diamond-cubic Ge (Fd-3m), Cd substitutional, at the measured lattice, charge 0, spin 1, about C3v symmetry, nucleus: Ge with 4 Ge at 2.45 to 2.46 Å, 3.94 Å from the atom with the most spin, mean of 6 alike; PBEsol on HSE06 geometries (remark: probably depends on the cell's size; sensitive to the k-mesh; the isotropic part lacks core polarization); ⁷³Ge isotropic HF parameter a -1.39 MHz; anisotropic ⁷³Ge hyperfine coupling constant b (A∥ = a + 2b) -0.81 MHz
rutile GeO2 (P42/mnm), Zn on Ge's site, charge -1, spin 1/2, about D2h symmetry, nucleus: Ge with 6 O at 1.87 to 1.92 Å, 3.42 Å from the atom with the most spin, mean of 4 alike; PBEsol on HSE06 geometries (remark: not a gapped ground state in this method; the isotropic part lacks core polarization); ⁷³Ge isotropic HF parameter a 1.56 MHz; anisotropic ⁷³Ge hyperfine coupling constant b (A∥ = a + 2b) -0.15 MHz
zinc blende SiGe, Ni incorporated on the Si sublattice, an ordered alloy, charge -1, spin 1/2, about Cs symmetry, nucleus: Ge with 4 Si at 2.40 Å, 6.1 Å from the atom with the most spin, mean of 2 alike; DFT-HSE06 (remark: not the lowest state that a search found; not HSE06's ground state; the isotropic part lacks core polarization); ⁷³Ge isotropic HF parameter a -7.35 MHz; anisotropic ⁷³Ge hyperfine coupling constant b (A∥ = a + 2b) -0.89 MHz
hexagonal La2O3 (P-3m1), Ge on La's site next to a vacancy of La, charge -1, spin 1/2, about C1 symmetry, nucleus: Ge with 4 O at 1.76 to 1.79 Å, part of the defect, 3.37 Å from the atom with the most spin; DD-PBE0 on HSE06 geometries (remark: this charge is never the stable one; the isotropic part lacks core polarization); ⁷³Ge isotropic HF parameter a 2.29 MHz; anisotropic ⁷³Ge hyperfine coupling constant b (A∥ = a + 2b) -0.09 MHz
β-Si<sub>3</sub>N<sub>4</sub>, pair made of C incorporated on the Si sublattice and Ge incorporated on the Si sublattice, charge +1, spin 1/2, about C1 symmetry, nucleus: Ge with 4 N at 1.80 to 1.90 Å, part of the defect, 3.34 Å from the atom with the most spin; r²SCAN on HSE06 geometries (remark: the isotropic part lacks core polarization); ⁷³Ge isotropic HF parameter a 1.79 MHz; anisotropic ⁷³Ge hyperfine coupling constant b (A∥ = a + 2b) -0.11 MHz